First-principles data

Ge(100)-(2×1), with one SH and one H on each dimer, and every SH on the same side of the row, etch step (*Ge)2(*GeH)Ge(SH) + HBr(g) → (*Ge)2(*GeH)GeBr + H2S(g) (HBr replacing SH), at the Ge that starts bonded to S at 2.27, Ge at 2.45, Ge at 2.46 and Ge at 2.51 Å, whose 2.27 Å bond breaks, 1.28 nm² cell / r2SCAN+rVV10 / Ge-Br distance at the transition state (a bond that the reaction forms): 2.81 Å / S-H distance at the transition state (a bond that the reaction forms): 1.35 Å / bromine–hydrogen separation in the transition state for the bond that breaks: 2.59 Å / germanium–sulfur separation in the transition state for the bond that breaks: 2.56 Å